Computed values

Mg$_2$Ru$_5$Sn$_3$ in R$\bar{3}$m
functional: DFT (r2SCAN)
density: 9.62 g/cm³
energy above competing phases: 11 meV/atom
cohesive energy: 4.62 eV/atom
states at Fermi level: 0.85 per eV per atom

Ti4Ta7C7F2 in P3m1
functional: DFT (r2SCAN)
density: 10.71 g/cm³
cohesive energy: 7.67 eV/atom
states at Fermi level: 0.32 per eV per atom

Cl$_6$GdNaRb$_2$ in I4/m
functional: DFT (r2SCAN)
density: 3.11 g/cm³
energy above competing phases: 3 meV/atom
cohesive energy: 3.85 eV/atom

ClO$_3$Sr$_2$V in P4/nmm
functional: DFT (r2SCAN)
density: 4.67 g/cm³
energy above competing phases: -5 meV/atom
cohesive energy: 5.50 eV/atom
states at Fermi level: 0.36 per eV per atom